Calculated properties

Rh₂Si (No. 62), Co2Si-type structure, axes b < a < c, in shear on (101) along [010], other stresses relaxed by DFT (r2SCAN) -> strain energy at 1.4% shear strain 0.9 meV/atom, strain energy at 3.5% shear strain 5.9 meV/atom, strain energy at 7% shear strain 23.0 meV/atom, strain energy at 10.5% shear strain 48.7 meV/atom, strain energy at 12.2% shear strain 63.3 meV/atom, strain energy at 14% shear strain 77.9 meV/atom